DFT (LDA) gives Sc4In2AsTe (Cmmm) (remark: doubtful: it includes the strain energy of another functional's geometry) an E_form of -0.73 eV atom⁻¹.
MACE-MPA-0 (machine-learned potential) gives AlIrMoW (No. 216) an atomic volume of 14.8 Å3/atom.
r2SCAN+D3(BJ) predicts that MoWSnS₆ (No. 8) (+2% uniaxial strain along [010]) (remark: without LO-TO splitting) has a top zone-centre optical mode of 426 cm⁻¹.
optB88-vdW predicts that VIr3 (Pm-3m) (remark: without LO-TO splitting) has a top zone-centre optical mode of 176 cm⁻¹.
DFT-HSE06 gives Be₄Te₃O (No. 215) an atomic volume of 17.4 Å3/atom.
DFT-HSE06 predicts that Ta3S (Pm-3n) has an electronic density of states near the Fermi level (within about 0.4 eV) of 0.366 states/eV per atom and a highest zone-center phonon frequency of the computed cell of 265.0 cm⁻¹.
DFT-r2SCAN predicts that VSi (P213) has a lowest zone-centre optic mode frequency (negative when imaginary) of 168.4 cm⁻¹.
DFT-PBEsol predicts that Au₃TeSe₃Br (No. 160) (remark: doubtful: it relaxed to a cell whose proportions differ from the given one's by over 8%) has an E_form of 0.06 eV atom⁻¹.
DFT-PBEsol predicts that Y2CuZnP2O2 (P-4m2) has a bulk modulus B0 of 91 GPa.
DFT-PBEsol gives BiSr₂Cs₂As (No. 99) an isotropic shear modulus μ (Hill approximation) of 7.46 GPa, a Young's modulus E in the Hill approximation of 19.42 GPa, a C11 of 31.76 GPa, a C12 of 5.15 GPa and a C13 of 11.48 GPa.
DFT-HSE06 gives cubic Rb2SiF6 (Fm-3m) a calculated minimum direct energy gap of 9.352 eV.
DFT-PBEsol gives BeCd₂MgTe₄ (No. 6) (remark: without LO-TO splitting) a top zone-centre optical mode of 428 cm⁻¹.